LDA predicts that Y$_{2}$HfTaZn$_{12}$ in #187 (remark: doubtful: it includes the strain energy of another functional's geometry) has a ΔE$_{f}$ of -0.2 eV per atom. WC gives LuAg2 in P6/mmm (remark: doubtful: it includes the strain energy of another functional's geometry) a ΔE$_{f}$ of -0.2 eV per atom. HSE06 gives Zr$_{4}$O$_{2}$SbS in #187 a ΔE$_{f}$ of -1.7 eV per atom. LDA gives Ba$_{2}$PH in #129 (remark: doubtful: it includes the strain energy of another functional's geometry) a ΔE$_{f}$ of -0.9 eV per atom. r2SCAN+D3(BJ) predicts that BiSbS$_{4}$ in #1 (60% unlike-species pairs, P1 ordering) has a ΔE$_{f}$ of -0.4 eV per atom. r2SCAN gives Pt$_{2}$Mg$_{3}$ in #164 a ΔE$_{f}$ of -0.7 eV per atom. HSE06 predicts that CaYLi$_{2}$In$_{2}$ in #164 has a ΔE$_{f}$ of -0.4 eV per atom. r2SCAN gives Li$_{3}$YAs$_{2}$ in #164 a ΔE$_{f}$ of -1.2 eV per atom. PBEsol predicts that InAl$_{2}$NSb$_{2}$ in #8 has a ΔE$_{f}$ of -0.2 eV per atom. rSCAN predicts that Pt8Ag in I4/mmm (remark: doubtful: it includes the strain energy of another functional's geometry) has a ΔE$_{f}$ of 0.0 eV per atom. PET-OMat-S (machine-learned potential) gives Ba$_{2}$PdAg$_{3}$Ga$_{4}$ in #115 a ΔE$_{f}$ of -0.4 eV per atom. PBEsol gives Pb$_{2}$FeH$_{6}$ in #225 a ΔE$_{f}$ of 0.1 eV per atom. MACE-MPA-0 (machine-learned potential) predicts that Mg$_{2}$HfPb in #123 has a ΔE$_{f}$ of 0.0 eV per atom. r2SCAN+D3(BJ) gives C$_{20}$F$_{18}$ in #5 a ΔE$_{f}$ of -0.9 eV per atom. SevenNet-0 (machine-learned potential) predicts that Ru$_{7}$Al in #225 has a ΔE$_{f}$ of -0.1 eV per atom. RPA@r2SCAN gives TaAu$_{5}$ in #189 a ΔE$_{f}$ of 0.0 eV per atom. r2SCAN gives AgCu4In3 in P3m1 a ΔE$_{f}$ of 0.2 eV per atom. RPA@r2SCAN predicts that Sc2RuCu in Fm-3m has a ΔE$_{f}$ of -0.5 eV per atom. r2SCAN predicts that Cs2SnCl4I2 in I4/mmm has a ΔE$_{f}$ of -1.6 eV per atom. HSE06 gives Cs$_{3}$OsS$_{4}$ in #139 (remark: doubtful: it includes the strain energy of another functional's geometry) a ΔE$_{f}$ of -0.6 eV per atom. PET-OMAD-S (machine-learned potential) gives AuGa$_{2}$PSe$_{2}$ in #119 a ΔE$_{f}$ of -0.3 eV per atom. MACE-MPA-0 (machine-learned potential) gives Ti4MoCN2 in P-6m2 a ΔE$_{f}$ of -1.0 eV per atom. TM predicts that Li$_{3}$MoO$_{3}$Br$_{3}$ in #146 (remark: doubtful: it includes the strain energy of another functional's geometry) has a ΔE$_{f}$ of -1.6 eV per atom. r2SCAN gives Ti$_{3}$Ga$_{7}$ in #12 (remark: doubtful: it includes the strain energy of another functional's geometry) a ΔE$_{f}$ of -0.4 eV per atom. PBEsol gives Fe7GaAl4 in P-3m1 a ΔE$_{f}$ of -0.2 eV per atom. PBEsol predicts that VCo5Ga6 in Immm has a ΔE$_{f}$ of -0.3 eV per atom. PBEsol gives HgAsP in P3m1 a ΔE$_{f}$ of 0.1 eV per atom. r2SCAN predicts that Al$_{5}$GaP$_{5}$As in #25 has a ΔE$_{f}$ of -0.7 eV per atom. r2SCAN gives Ba$_{3}$SrFe$_{2}$Se$_{9}$ in #156 (remark: not the ground state) a ΔE$_{f}$ of -1.2 eV per atom. r2SCAN+rVV10 predicts that HgBi$_{2}$O$_{4}$ in #12 (remark: doubtful: it relaxed to a cell whose proportions differ from the given one's by over 8%) has a ΔE$_{f}$ of -1.0 eV per atom. PBEsol gives CrAgTe$_{4}$ in #10 a ΔE$_{f}$ of -0.1 eV per atom. r2SCAN predicts that Ba$_{2}$NbO$_{4}$ in #139 has a ΔE$_{f}$ of -3.1 eV per atom.